Calculated properties

Cu (space group Fm$\bar{3}$m), interstitial B paired with Ni substituting for Cu, separated by 4.03 Å, 1 host atom adjacent to both, 6 Cu around B, 108-site supercell
functional: r2SCAN
nearest B–Cu separation: 1.94 Å